Simulation summary

Formula	Space group	System	Theory	Remark	Isotropic ⁴⁷Ti hyperfine coupling a [MHz]	Axial ⁴⁷Ti hyperfine coupling b (A∥ = a + 2b) [MHz]
rutile (TiO2)	-	V(O)-Mg(Ti) complex, charge +1, spin 1/2, about C1 symmetry, nucleus: Ti with 5 O at 1.75 to 1.99 Å, 1.99 Å from the atom with the most spin	r2SCAN on HSE06 geometries	this charge is never the stable one; in a test radical the isotropic part was over 25% off the all-electron value	6.58	-0.19
tetragonal SrTiO3	I4/mcm	Re on Ti's site, charge +2, spin 1/2, about C1 symmetry, nucleus: Ti with 6 O at 1.89 to 2.01 Å, 3.95 Å from the atom with the most spin	DD-PBE0 on HSE06 geometries	hardly checked against measurements for such a metal; some of the distortion may be the host's own	1.30	0.26